Calculated properties

PBE0-D3(BJ)/SMD//B3LYP-D4 with no outer waters gives the aqueous conversion of [Ni(C6H6NO6)(H2O)2]⁻ (octahedral, triplet, ligand bound by 1 amine N and 3 carboxyl O) to [Ni(C6H6NO6)(H2O)]⁻ (square pyramidal, triplet, ligand bound by 1 amine N and 3 carboxyl O) (balanced by liquid water; ligand, in any protonation state: nitrilotriacetate) (remark: not checked against measurements) a ΔG° at 25 °C of 12.9 kJ mol⁻¹.
ωB97M-V/SMD//B3LYP-D4 with no outer waters gives the aqueous conversion of [Sn(C6H6O7)(OH)2(H2O)2] (distorted octahedral, singlet, ligand bound by 1 alcohol O and 1 carboxyl O, protonated at carboxyl O ×2) to [Sn(C6H5O7)(OH)(H2O)2] (octahedral, singlet, ligand bound by 1 alcohol O and 2 carboxyl O, protonated at carboxyl O) (balanced by liquid water; ligand, in any protonation state: citrate) (remark: not checked against measurements) a ΔG° at 25 °C of 0.0 kJ mol⁻¹.
r2SCAN-D4/SMD//B3LYP-D4 with no outer waters predicts that the aqueous conversion of [Cu(C4H4O6)(H2O)3] (octahedral, doublet, ligand bound by 1 alcohol OH and 2 carboxyl O, protonated at alcohol O and coordinated alcohol O) to [Cu(C4H4O6)(H2O)4] (square pyramidal, doublet, ligand bound by 1 carboxyl O, protonated at alcohol O ×2) (balanced by liquid water; ligand, in any protonation state: L-tartrate) (remark: not checked against measurements) has a ΔG° at 25 °C of 11.2 kJ mol⁻¹.
ωB97M-V/SMD//B3LYP-D4 with no outer waters gives the aqueous conversion of [Bi(C5H7O2)(H2O)6]²⁺ (square antiprismatic, singlet, ligand bound by 2 carbonyl O) to [Bi(C5H7O2)(H2O)5]²⁺ (pentagonal bipyramidal, singlet, ligand bound by 2 carbonyl O) (balanced by liquid water; ligand, in any protonation state: acetylacetonate) (remark: not checked against measurements) a ΔG° at 25 °C of -3.7 kJ mol⁻¹.
LC-ωPBE-D3(BJ)/SMD//B3LYP-D4 with no outer waters predicts that the aqueous conversion of [TaF(OH)5]⁻ (octahedral, singlet) to [TaOF(OH)3(H2O)]⁻ (octahedral, singlet) (equation balanced using liquid H2O) (remark: not checked against measurements) has a ΔG° at 25 °C of 4.9 kJ mol⁻¹.
r2SCAN-D4/SMD//B3LYP-D4 with no outer waters gives the aqueous conversion of [Co(C2H8N2)(OH)(H2O)2]⁺ (trigonal bipyramidal, quartet, ligand bound by 2 amine N) to [Co(C2H8N2)(OH)(H2O)]⁺ (tetrahedral, quartet, ligand bound by 2 amine N) (balanced by liquid water; ligand, in any protonation state: ethylenediamine) (remark: not checked against measurements) a ΔG° at 25 °C of 3.1 kJ mol⁻¹.
r2SCAN-D4/SMD//B3LYP-D4 with no outer waters predicts that the aqueous conversion of [Ca(C5H7O2)(H2O)5]⁺ (pentagonal bipyramidal, singlet, ligand bound by 2 carbonyl O) to [Ca(C5H7O2)(H2O)6]⁺ (dodecahedral, singlet, ligand bound by 2 carbonyl O) (balanced by liquid water; ligand, in any protonation state: acetylacetonate) (remark: not checked against measurements) has a ΔG° at 25 °C of 10.3 kJ mol⁻¹.
PBE0-D3(BJ)/SMD//B3LYP-D4 with no outer waters gives the aqueous conversion of [Cd(OH)(H2O)5]⁺ (octahedral, singlet) to [Cd(OH)(H2O)3]⁺ (tetrahedral, singlet) (equation balanced using liquid H2O) (remark: not checked against measurements) a ΔG° at 25 °C of 3.1 kJ mol⁻¹.
LC-ωPBE-D3(BJ)/SMD//B3LYP-D4 with no outer waters gives the aqueous conversion of [Mn(NH3)4(H2O)2]²⁺ (octahedral, sextet) to [Mn(NH3)4(H2O)]²⁺ (trigonal bipyramidal, sextet) (equation balanced using liquid H2O) (remark: not checked against measurements) a ΔG° at 25 °C of -2.4 kJ mol⁻¹.
r2SCAN-D4/SMD//B3LYP-D4 with no outer waters gives the aqueous conversion of [SiO(H2SiO4)(H3SiO4)(OH)]²⁻ (tetrahedral, singlet, ligand bound by 2 O, protonated at O ×5) to [Si(H2SiO4)2(OH)2]²⁻ (tetrahedral, singlet, ligand bound by 2 O, protonated at O ×4) (balanced by liquid water; ligand, in any protonation state: silicate) (remark: not checked against measurements) a ΔG° at 25 °C of 10.3 kJ mol⁻¹.
PBE0-D3(BJ)/SMD//B3LYP-D4 with no outer waters gives the aqueous conversion of [Zr(NH2O)(OH)3(H2O)2] (distorted pentagonal bipyramidal, singlet, ligand bound by 1 O on N and 1 amine N) to [Zr(NH2O)(OH)3(H2O)] (trigonal prismatic, singlet, ligand bound by 1 O on N and 1 amine N) (balanced by liquid water; ligand, in any protonation state: hydroxylamine) (remark: not checked against measurements) a ΔG° at 25 °C of -10.6 kJ mol⁻¹.
r2SCAN-D4/SMD//B3LYP-D4 with no outer waters predicts that the aqueous conversion of [Hf(C5H7O2)(OH)3(H2O)] (distorted octahedral, singlet, ligand bound by 2 carbonyl O) to [Hf(C5H7O2)(OH)3] (trigonal bipyramidal, singlet, ligand bound by 2 carbonyl O) (balanced by liquid water; ligand, in any protonation state: acetylacetonate) (remark: not checked against measurements) has a ΔG° at 25 °C of 21.4 kJ mol⁻¹.
ωB97M-V/SMD//B3LYP-D4 with no outer waters gives the aqueous conversion of [MoO2Cl2(OH)]²⁻ (trigonal bipyramidal, doublet) to [MoOCl2(OH)3]²⁻ (octahedral, doublet) (equation balanced using liquid H2O) (remark: not checked against measurements) a ΔG° at 25 °C of 9.1 kJ mol⁻¹.
r2SCAN-D4/SMD//B3LYP-D4 with no outer waters predicts that the aqueous conversion of [Ga(C3H2O4)(H2O)4]⁺ (octahedral, singlet, ligand bound by 2 carboxyl O) to [Ga(C3H3O4)(OH)(H2O)4]⁺ (octahedral, singlet, ligand bound by 1 carboxyl O, protonated at carboxyl O) (balanced by liquid water; ligand, in any protonation state: malonate) (remark: not checked against measurements) has a ΔG° at 25 °C of 12.9 kJ mol⁻¹.
ωB97M-V/SMD//B3LYP-D4 with 12 explicit outer waters and a learned potential's vibrations gives the aqueous conversion of [Sn(C2H8NO)(OH)(H2O)2]²⁺ (seesaw, singlet, ligand bound by 1 alcohol OH, protonated at amine N and coordinated alcohol O) to [Sn(C2H7NO)(H2O)3]²⁺ (square pyramidal, singlet, ligand bound by 1 alcohol OH and 1 amine N, protonated at coordinated alcohol O) (balanced by liquid water; ligand, in any protonation state: ethanolamine) (remark: not checked against measurements; unsure by about 10 kJ/mol) a ΔG° at 25 °C of 22.0 kJ mol⁻¹.
LC-ωPBE-D3(BJ)/SMD//B3LYP-D4 with no outer waters gives the aqueous conversion of [Ca(C2H6O7P2)(H2O)5] (capped trigonal prismatic, singlet, ligand bound by 2 phosphoryl O, protonated at alcohol O and phosphoryl O ×2) to [Ca(C2H6O7P2)(H2O)4] (octahedral, singlet, ligand bound by 2 phosphoryl O, protonated at alcohol O and phosphoryl O ×2) (balanced by liquid water; ligand, in any protonation state: 1-hydroxyethane-1,1-diphosphonate) (remark: not checked against measurements) a ΔG° at 25 °C of 11.5 kJ mol⁻¹.
LC-ωPBE-D3(BJ)/SMD//B3LYP-D4 with no outer waters gives the aqueous conversion of [Ca(SO4)(H2O)5] (distorted pentagonal bipyramidal, singlet, ligand bound by 2 sulfuryl O) to [Ca(SO4)(H2O)7] (square antiprismatic, singlet, ligand bound by 1 sulfuryl O) (balanced by liquid water; ligand, in any protonation state: sulfate) (remark: not checked against measurements) a ΔG° at 25 °C of 20.5 kJ mol⁻¹.
LC-ωPBE-D3(BJ)/SMD//B3LYP-D4 with no outer waters gives the aqueous conversion of [Cu(CH4N2S)(H2O)3]⁺ (distorted tetrahedral, singlet, ligand bound by 1 S) to [Cu(CH4N2S)(H2O)2]⁺ (T-shaped, singlet, ligand bound by 1 S) (balanced by liquid water; ligand, in any protonation state: thiourea) (remark: not checked against measurements) a ΔG° at 25 °C of -8.9 kJ mol⁻¹.
r2SCAN-D4/SMD//B3LYP-D4 with no outer waters gives the aqueous conversion of [Pb(C2H7NO)(H2O)4]²⁺ (distorted pentagonal pyramidal, singlet, ligand bound by 1 alcohol OH and 1 amine N, protonated at coordinated alcohol O) to [Pb(C2H7NO)(H2O)3]²⁺ (square pyramidal, singlet, ligand bound by 1 alcohol OH and 1 amine N, protonated at coordinated alcohol O) (balanced by liquid water; ligand, in any protonation state: ethanolamine) (remark: not checked against measurements) a ΔG° at 25 °C of 0.6 kJ mol⁻¹.
r2SCAN-D4/SMD//B3LYP-D4 with no outer waters predicts that the aqueous conversion of [Y(C4H4O6)(H2O)5]⁺ (dodecahedral, singlet, ligand bound by 1 alcohol OH and 2 carboxyl O, protonated at alcohol O and coordinated alcohol O) to [Y(C4H4O6)(H2O)4]⁺ (capped trigonal prismatic, singlet, ligand bound by 1 alcohol OH and 2 carboxyl O, protonated at alcohol O and coordinated alcohol O) (balanced by liquid water; ligand, in any protonation state: L-tartrate) (remark: not checked against measurements) has a ΔG° at 25 °C of 11.7 kJ mol⁻¹.
ωB97M-V/SMD//B3LYP-D4 with 12 explicit outer waters and a learned potential's vibrations gives the aqueous conversion of [Cu(C6H5O2)(H2O)3]⁺ (square pyramidal, doublet, ligand bound by 1 phenolic O and 1 phenolic OH, protonated at coordinated phenolic O) to [Cu(C6H5O2)(H2O)4]⁺ (square pyramidal, doublet, ligand bound by 1 phenolic O, protonated at phenolic O) (balanced by liquid water; ligand, in any protonation state: catecholate) (remark: not checked against measurements; unsure by about 10 kJ/mol; a structure keeps a stray imaginary mode) a ΔG° at 25 °C of 25.0 kJ mol⁻¹.
ωB97M-V/SMD//B3LYP-D4 with no outer waters predicts that the aqueous conversion of [Mg(C6H4O2)(H2O)4] (octahedral, singlet, ligand bound by 2 phenolic O) to [Mg(C6H4O2)(H2O)3] (trigonal bipyramidal, singlet, ligand bound by 2 phenolic O) (balanced by liquid water; ligand, in any protonation state: catecholate) (remark: not checked against measurements) has a ΔG° at 25 °C of 6.0 kJ mol⁻¹.
r2SCAN-D4/SMD//B3LYP-D4 with no outer waters gives the aqueous conversion of [Cu(C2H3O2)2]⁻ (linear, singlet, ligand bound by 2 carboxyl O) to [Cu(C2H3O2)2(H2O)]⁻ (T-shaped, singlet, ligand bound by 2 carboxyl O) (balanced by liquid water; ligand, in any protonation state: acetate) (remark: not checked against measurements) a ΔG° at 25 °C of 20.5 kJ mol⁻¹.
ωB97M-V/SMD//B3LYP-D4 with 12 explicit outer waters and a learned potential's vibrations predicts that the aqueous conversion of [MoO2(C2O4)(H2O)2] (octahedral, singlet, ligand bound by 2 carboxyl O) to [MoO2(C2HO4)(OH)(H2O)2] (octahedral, singlet, ligand bound by 1 carboxyl O, protonated at carboxyl O) (balanced by liquid water; ligand, in any protonation state: oxalate) (remark: not checked against measurements; unsure by about 10 kJ/mol) has a ΔG° at 25 °C of 6.0 kJ mol⁻¹.